Calculated properties

ZnSiN2 in P3m1, (11-20) surface, 7.6 Å film
functional: PET-OMat-S (machine-learned potential)
surface energy: 1.02 J/m^2

(001) cubic ReSTe surface in #216, 10.2-Å-thick slab
functional: LDA
remark: doubtful: it includes the strain energy of another functional's geometry
surface energy: 0.75 J/m^2